Computed values

Within MACE-MPA-0 (machine-learned potential), the (110) surface of Hf5Co4Zn (P4/mmm) (4.4 Å film) is found to have a surface energy of 1.53 J/m².

The (11-20) surface of Ga2Al3P5 (R3m) (3.9 Å film) was studied in PET-OMAD-S (machine-learned potential), where its surface energy equals 0.80 J/m².

Within HSE06, the (001) surface of LaPb (I41/amd, No. 141) (16.6 Å thick film) (remark: doubtful: it includes the strain energy of another functional's geometry) is found to have a surface energy of 0.52 J/m².

The (110) surface of MnPd4Al5 (P4/mmm, No. 123) (8.5 Å thick film) was studied in LDA (remark: doubtful: it includes the strain energy of another functional's geometry), where its surface energy equals 1.76 J/m².

The (11-20) surface of RuNi (P3m1, No. 156) (5.3 Å thick film) was studied in r2SCAN, where its surface energy equals 2.80 J/m².

The (010) surface of B19′ TiPd (9.0 Å thick film) was studied in MS-PBEl (remark: doubtful: it includes the strain energy of another functional's geometry), where its surface energy equals 1.90 J/m².

Within HISS, the (11-20) surface of NaCuBrI (P3m1, No. 156) (4.3 Å thick film) (remark: doubtful: it includes the strain energy of another functional's geometry) is found to have a surface energy of 0.10 J/m².

The (110) surface of Mg3ScNi4 (P4/mmm, No. 123) (8.7 Å thick film) was studied in BLYP (remark: doubtful: it includes the strain energy of another functional's geometry), where its surface energy equals 1.08 J/m².